{"compound": "CuIn3As2Se2", "space_group": "#115", "system": "+1.5% axial strain in the [110] direction", "method": "PET-MAD-S 1.6 (machine-learned potential)", "E(ε) − E(0) [meV atom⁻¹]": 0.710, "uniaxial stress (tension positive) [GPa]": 0.600}